Calculated properties

a-InGaZnO$_{4}$ (low density, 5.53 g/cc), O atom (of a hydroxyl; neighbours Zn at 1.87 Å (which has 4 O), Zn at 1.93 Å (4 O); H at 0.989 Å; 0.99 Å from the defect) at interstitial H (charge +1; as a hydroxyl; nearest metals Zn at 2.4 Å, Zn at 2.5 Å, Zn at 2.7 Å, In at 3.1 Å and Ga at 3.4 Å)
functional: r2SCAN
remark: not checked against measurements; a learned potential made the glass; includes a lasting rearrangement of the glass; without the cell's charged background, about 0.2 eV higher per unit of positive charge; with the core hole its sign may differ
initial-state O 1s core-level binding energy shift relative to the O average in the defect-free film: -0.04 eV
initial-state O 1s core-level binding energy shift relative to the same atom in the defect-free structure: 0.27 eV